First-principles data

[PBEsol] Ge1 In1 O7 Si1 Y1 (P1) (remark: doubtful: it includes the strain energy of another functional's geometry): YInSi2O7–YInGe2O7 mixing energy (C2 endmembers as reference) = 6.436 meV per atom